DFT results

r2SCAN+rVV10 gives a surface N atom (bonded to 5 W; level with the surface's top heavy atom; one of 8 alike) of bare tetragonal W2N(001), of the β-Mo2N type (remark: the surface is metastable, as it has a lower form) a shortest N-W bond distance of 2.16 Å and a maximum N–W bond length of 2.21 Å.